Calculations on B1 Ni6 P2 in No. 189 with r2SCAN yield an atomic volume of 10.0 Å³ per atom.